DFT results

amorphous SiO2-TiO2-GeO2 (21 mol% TiO2 and 5 mol% GeO2, balance SiO2)
functional: r2SCAN with HSE06's shift
remark: a learned potential made the glass
computed optical band gap Eg from the Tauc plot: 4.993 eV
refractive index at a wavelength of 633 nm: 1.612

amorphous SiO2-doped HfO2 (10 mol% SiO2)
functional: r2SCAN with HSE06's shift
remark: a learned potential made the glass
computed optical band gap Eg from the Tauc plot: 5.644 eV
refractive index at a wavelength of 633 nm: 2.034

amorphous GeO2-Bi2O3-SiO2 (molar ratio 72.3:20.5:7.2)
functional: r2SCAN with HSE06's shift
remark: a learned potential made the glass
computed optical band gap Eg from the Tauc plot: 4.253 eV
refractive index at a wavelength of 633 nm: 1.962

amorphous TiO2-SiO2-ZrO2-GeO2 (24 mol% SiO2, 24 mol% ZrO2 and 22 mol% GeO2, balance TiO2)
functional: r2SCAN with HSE06's shift
remark: a learned potential made the glass
computed optical band gap Eg from the Tauc plot: 4.470 eV
refractive index at a wavelength of 633 nm: 1.946